rVV10 run on ScSbSe2Te (space group Cm, No. 8), ultrathin sheet, 1-layer slab (remark: doubtful) finished: electron affinity = 4.00 eV